At the r2SCAN + T-matrix level, the N_O defect in monoclinic Ga₂O₃ (threefold-coordinated O site (two tetrahedral Ga neighbors), +1 charge state, N relaxed off-site) (remark: not checked against measurements; the defect's scattering is probably a little low; a charged defect's resonance can depend on the cell's size) shows a first (lowest) phonon-scattering resonance frequency, from phase shifts, whether sharp or broad of 4.1 THz.
At the PBEsol (partly with r2SCAN force constants) + T-matrix level, the Si_Ga defect in AsGa (q = +1) (remark: not checked against measurements; the defect's scattering is probably a little low; a charged defect's resonance can depend on the cell's size) shows a first (lowest) phonon-scattering resonance frequency, from phase shifts, whether sharp or broad of 3.2 THz.
At the r2SCAN + T-matrix level, the Cu_C defect in 4H-CSi (space group P6₃mc) (4H, C k site, +3 charge state, off-center Cu) (remark: not checked against measurements; the defect's scattering is probably a little low; a charged defect's resonance can depend on the cell's size) shows a first (lowest) phonon-scattering resonance frequency, from phase shifts, whether sharp or broad of 3.2 THz.
According to r2SCAN + T-matrix, the Ba_In defect in bixbyite In₂O₃ (In site with S₆ symmetry, charge state -1) (remark: not checked against measurements; the defect's scattering is probably a little low; a charged defect's resonance can depend on the cell's size) has a first (lowest) phonon-scattering resonance frequency, from phase shifts, whether sharp or broad of 1.3 THz.